HSE06 run on (001)-oriented Ni7Nb2 surface (C2/m, no. 12), 5.9 Å thin film finished: workfunction = 5.04 eV
r²SCAN+D3(BJ) run on W5S7Se3 (Cm, no. 8) finished: heat of formation = -0.88 eV/atom
HSE06 run on Cu13Pd2 (P-1, no. 2), neutral Cu vacancy (V_Cu) (site 2 of 7), supercell size: 30 atoms finished: density of states within about 0.4 eV of the Fermi energy = 0.232 states/eV per atom
BEEF-vdW run on BiY6Se5 (C2/m, no. 12) finished: density of states within about 0.4 eV of the Fermi energy = 0.483 states/eV per atom